Computed values

At the r²SCAN level, a molecule of O2 occupying an interstice of a low-density amorphous InGaZnO4 network (mass density 4.75 g/cm³) (defect charge 0, O2 in the triplet state, with no O–metal bonding) (remark: a learned potential made the glass) shows a d_O–O of 1.205 Å, a highest harmonic frequency from a partial Hessian of the defect atoms only of 1615 cm-1 and an avg. Bader charge per atom of that O of -0.01 e.
At the r²SCAN level, a single O2 molecule in an interstitial position in amorphous 2:1 In-Ga oxide (charge 0, as a triplet O2 molecule, with O bonded to Ga at 2.33 Å, and O bonded to In at 2.41 Å) (remark: a learned potential made the glass) shows a d_O–O of 1.226 Å, a highest harmonic frequency from a partial Hessian of the defect atoms only of 1423 cm-1 and an avg. Bader charge per atom of that O of -0.11 e.
At the r²SCAN level, interstitial molecular O2 in amorphous In-Ga-Zn-O with In:Ga:Zn of 2:1:3 (charge -1, as a superoxide ion, with O bonded to Zn at 2.01 Å, and O bonded to Zn at 2.08 Å) (remark: a learned potential made the glass; in a larger cell the conduction band may take its electrons) shows a d_O–O of 1.326 Å, a highest harmonic frequency from a partial Hessian of the defect atoms only of 1197 cm-1 and an avg. Bader charge per atom of that O of -0.41 e.
At the r²SCAN level, interstitial molecular O2 in amorphous In-Ga-Zn-O with In:Ga:Zn of 2:1:1 (defect charge 0, O2 in the triplet state, with no O–metal bonding) (remark: a learned potential made the glass) shows a d_O–O of 1.206 Å, a highest harmonic frequency from a partial Hessian of the defect atoms only of 1590 cm-1 and an avg. Bader charge per atom of that O of -0.03 e.
At the r²SCAN level, interstitial molecular O2 in amorphous In-Ga-Zn-O with In:Ga:Zn of 3:2:1 (charge 0, as a triplet O2 molecule, with O bonded to In at 2.63 Å, and O bonded to no metal) (remark: a learned potential made the glass) shows a d_O–O of 1.214 Å, a highest harmonic frequency from a partial Hessian of the defect atoms only of 1502 cm-1 and an avg. Bader charge per atom of that O of -0.08 e.
According to r²SCAN, self-trapped holes (peroxide, charge state +2) in amorphous Ga-Zn-O (Ga:Zn = 1:2) (charge +2, as a peroxide ion, with O bonded to Ga at 1.93 Å, Zn at 2.13 Å, Zn at 2.29 Å, and O bonded to Zn at 1.97 Å, Zn at 2.15 Å, Zn at 2.37 Å) (remark: a learned potential made the glass; the holes would rather be in the valence band) has a d_O–O of 1.519 Å, a highest harmonic frequency from a partial Hessian of the defect atoms only of 802 cm-1 and an avg. Bader charge per atom of that O of -0.71 e.
At the r²SCAN level, interstitial molecular O2 in amorphous In-Ga-Zn-O with In:Ga:Zn of 1:1:2 (charge -2, as a peroxide ion, with O bonded to Zn at 2.01 Å, In at 2.32 Å, and O bonded to Zn at 2.02 Å, Zn at 2.07 Å, Ga at 2.15 Å, In at 2.52 Å) (remark: a learned potential made the glass) shows a d_O–O of 1.497 Å, a highest harmonic frequency from a partial Hessian of the defect atoms only of 857 cm-1 and an avg. Bader charge per atom of that O of -0.73 e.
At the r²SCAN level, oxygen interstitial (O_i) in amorphous Ga-Zn oxide with Ga:Zn = 5:1 (charge 0, as a peroxide ion, with O bonded to Ga at 1.82 Å, and O bonded to Zn at 1.92 Å, Ga at 1.92 Å) (remark: a learned potential made the glass) shows a d_O–O of 1.481 Å, a highest harmonic frequency from a partial Hessian of the defect atoms only of 901 cm-1 and an avg. Bader charge per atom of that O of -0.70 e.
According to r²SCAN, interstitial molecular O2 in amorphous In-Ga-Zn-O with In:Ga:Zn of 5:1:3 (charge 0, as a triplet O2 molecule, with O bonded to no metal, and O bonded to In at 2.59 Å) (remark: a learned potential made the glass) has a d_O–O of 1.225 Å, a highest harmonic frequency from a partial Hessian of the defect atoms only of 1431 cm-1 and an avg. Bader charge per atom of that O of -0.10 e.
At the r²SCAN level, a peroxide defect formed by hole self-trapping (charge state +2) in amorphous In-Ga-Zn-O (In:Ga:Zn = 3:1:1) (charge +2, as a peroxide ion, with O bonded to Zn at 2.02 Å, In at 2.24 Å, and O bonded to Zn at 2.08 Å, Zn at 2.08 Å, In at 2.18 Å) (remark: a learned potential made the glass; the holes would rather be in the valence band) shows a d_O–O of 1.489 Å, a highest harmonic frequency from a partial Hessian of the defect atoms only of 856 cm-1 and an avg. Bader charge per atom of that O of -0.70 e.
According to r²SCAN, a single O2 molecule in an interstitial position in amorphous 1:3 In-Zn oxide (charge -2, as a peroxide ion, with O bonded to Zn at 2.14 Å, In at 2.14 Å, Zn at 2.43 Å, and O bonded to Zn at 1.96 Å, Zn at 2.03 Å) (remark: a learned potential made the glass; in a larger cell the conduction band may take its electrons) has a d_O–O of 1.493 Å, a highest harmonic frequency from a partial Hessian of the defect atoms only of 855 cm-1 and an avg. Bader charge per atom of that O of -0.71 e.
At the r²SCAN level, an interstitial O2 molecule in amorphous In-Zn oxide (In:Zn = 1:2) (charge -1, as a superoxide ion, with O bonded to In at 2.40 Å, and O bonded to Zn at 2.14 Å, In at 2.50 Å) (remark: a learned potential made the glass) shows a d_O–O of 1.333 Å, a highest harmonic frequency from a partial Hessian of the defect atoms only of 1130 cm-1 and an avg. Bader charge per atom of that O of -0.43 e.
According to r²SCAN, interstitial O in amorphous In-Ga-Zn-O with an In:Ga:Zn atomic ratio of 1:2:1 (charge 0, as a peroxide ion, with O bonded to Ga at 1.93 Å, Zn at 2.11 Å, and O bonded to Ga at 1.93 Å, In at 2.23 Å) (remark: a learned potential made the glass) has a d_O–O of 1.493 Å, a highest harmonic frequency from a partial Hessian of the defect atoms only of 863 cm-1 and an avg. Bader charge per atom of that O of -0.71 e.
At the r²SCAN level, interstitial O in amorphous In-Ga-Zn oxide (In:Ga:Zn = 5:1:6) (charge 0, as a peroxide ion, with O bonded to Zn at 2.15 Å, In at 2.26 Å, Zn at 2.45 Å, and O bonded to Zn at 2.01 Å, In at 2.23 Å, Ga at 2.32 Å) (remark: a learned potential made the glass) shows a d_O–O of 1.493 Å, a highest harmonic frequency from a partial Hessian of the defect atoms only of 865 cm-1 and an avg. Bader charge per atom of that O of -0.73 e.
At the r²SCAN level, a peroxide defect formed by hole self-trapping (charge state +2) in amorphous In-Ga-Zn-O (In:Ga:Zn = 2:3:1) (charge +2, as a peroxide ion, with O bonded to Ga at 1.91 Å, Ga at 2.11 Å, and O bonded to Zn at 1.92 Å, In at 2.06 Å) (remark: a learned potential made the glass; the holes would rather be in the valence band) shows a d_O–O of 1.476 Å, a highest harmonic frequency from a partial Hessian of the defect atoms only of 869 cm-1 and an avg. Bader charge per atom of that O of -0.70 e.
According to r²SCAN, an interstitial O2 molecule in amorphous In-Zn oxide (In:Zn = 1:1) (charge 0, as a triplet O2 molecule, with O bonded to no metal, and O bonded to no metal) (remark: a learned potential made the glass) has a d_O–O of 1.218 Å, a highest harmonic frequency from a partial Hessian of the defect atoms only of 1475 cm-1 and an avg. Bader charge per atom of that O of -0.10 e.
According to r²SCAN, interstitial O in amorphous In-Ga-Zn oxide (In:Ga:Zn = 4:1:1) (charge 0, as a peroxide ion, with O bonded to Zn at 2.04 Å, In at 2.20 Å, In at 2.46 Å, and O bonded to In at 2.10 Å, In at 2.35 Å) (remark: a learned potential made the glass) has a d_O–O of 1.516 Å, a highest harmonic frequency from a partial Hessian of the defect atoms only of 833 cm-1 and an avg. Bader charge per atom of that O of -0.71 e.
At the r²SCAN level, a single O2 molecule in an interstitial position in amorphous 1:1 In-Ga oxide (charge -1, as a superoxide ion, with O bonded to In at 2.23 Å, and O bonded to In at 2.33 Å, In at 2.35 Å) (remark: a learned potential made the glass) shows a d_O–O of 1.327 Å, a highest harmonic frequency from a partial Hessian of the defect atoms only of 1141 cm-1 and an avg. Bader charge per atom of that O of -0.43 e.
At the r²SCAN level, interstitial molecular O2 in amorphous In-Ga-Zn-O with In:Ga:Zn of 1:3:2 (charge -2, as a peroxide ion, with O bonded to Ga at 2.06 Å, Ga at 2.15 Å, and O bonded to Ga at 1.99 Å, In at 2.47 Å) (remark: a learned potential made the glass) shows a d_O–O of 1.490 Å, a highest harmonic frequency from a partial Hessian of the defect atoms only of 832 cm-1 and an avg. Bader charge per atom of that O of -0.71 e.
According to r²SCAN, a single O2 molecule in an interstitial position in amorphous 3:1 In-Ga oxide (charge -2, as a peroxide ion, with O bonded to In at 2.14 Å, In at 2.20 Å, and O bonded to In at 2.14 Å, In at 2.31 Å) (remark: a learned potential made the glass) has a d_O–O of 1.474 Å, a highest harmonic frequency from a partial Hessian of the defect atoms only of 905 cm-1 and an avg. Bader charge per atom of that O of -0.70 e.
According to r²SCAN, a peroxide defect formed by hole self-trapping (charge state +2) in amorphous In-Ga-Zn-O (In:Ga:Zn = 3:1:2) (charge +2, as a peroxide ion, with O bonded to Zn at 1.95 Å, Zn at 2.11 Å, and O bonded to Ga at 1.87 Å, Zn at 2.10 Å) (remark: a learned potential made the glass; the holes would rather be in the valence band) has a d_O–O of 1.504 Å, a highest harmonic frequency from a partial Hessian of the defect atoms only of 811 cm-1 and an avg. Bader charge per atom of that O of -0.72 e.
At the r²SCAN level, interstitial molecular O2 in amorphous In-Ga-Zn-O with In:Ga:Zn of 1:4:1 (charge -1, as a superoxide ion, with O bonded to Ga at 2.17 Å, In at 2.56 Å, and O bonded to Ga at 2.05 Å) (remark: a learned potential made the glass) shows a d_O–O of 1.324 Å, a highest harmonic frequency from a partial Hessian of the defect atoms only of 1186 cm-1 and an avg. Bader charge per atom of that O of -0.41 e.
According to r²SCAN, interstitial oxygen in amorphous In2O3 (charge 0, as a peroxide ion, with O bonded to In at 2.12 Å, In at 2.20 Å, and O bonded to In at 2.17 Å, In at 2.21 Å) (remark: a learned potential made the glass) has a d_O–O of 1.496 Å, a highest harmonic frequency from a partial Hessian of the defect atoms only of 870 cm-1 and an avg. Bader charge per atom of that O of -0.70 e.
At the r²SCAN level, oxygen interstitial (O_i) in amorphous Ga-Zn oxide with Ga:Zn = 1:5 (charge 0, as a peroxide ion, with O bonded to Zn at 2.03 Å, Zn at 2.04 Å, and O bonded to Zn at 1.90 Å, Zn at 2.16 Å) (remark: a learned potential made the glass) shows a d_O–O of 1.495 Å, a highest harmonic frequency from a partial Hessian of the defect atoms only of 857 cm-1 and an avg. Bader charge per atom of that O of -0.71 e.